Compound, Case, Method, Remark, "Zr 3d5/2 core-level binding energy (CLBE, from the surface's pre-adsorption vacuum level, aligned to one measured peak) [eV]"
pristine monoclinic ZrO2(-111), "surface Zr atom (bonded to 6 O, and to O of the adsorbate; 1.1 Å below the adsorbate-free surface's top heavy atom) beside reacted SOCl2 (split into ClOS (on O and Zr) and Cl (on Zr)), θ = 0.75 nm⁻²", HSE06 ΔSCF on r²SCAN+rVV10 geometries, "its lab check passed, but had no case like this; its calibration, in a metal, may not carry over; other products may be lower; less sure for a transition metal in a compound", 186.99